1. reaction Ru(dmbd)(CO)3* → Ru(CO)3* + dmbd* on Ru(0001) precovered with 0.6 dmbd per nm², 1.59 nm² cell, dmbd: 2,3-dimethylbutadiene: rev-vdW-DF2 (remark: this method missed its lab check on clean surfaces' barriers; the clean surface's value is doubtful; DFT didn't follow the whole path) energy of the transition state less that on the clean surface, both relative to the gas 0.13 eV
2. the reaction HCOOH* → COOH* + H* on Mo(110) precovered with 2.3 (Cp) per nm², 1.75 nm² cell: RPBE//rev-vdW-DF2 (remark: the clean surface's cell may differ in width) energy of the transition state less that on the clean surface, both relative to the gas 0.24 eV